Simulation summary

Formula; Symmetry; Case; Method; Atomic volume [Å^3/atom]
3R delafossite YCuO2; -; -; LDA; 15
ordered Sn0.5Ge0.5; No. 216; -; PBEsol; 29
Ti8FeRuPd2; I4/mmm; -; MACE-MPA-0 (machine-learned potential); 16
Ba4 O3; No. 215; +2.4% biaxial strain in the (111) plane; HSE06; 32